First-principles data

r2SCAN meta-GGA predicts that the (20-1) surface of (NH4)3LiSn4F12 (P1) has a surface energy per unit area of 0.1 J/m².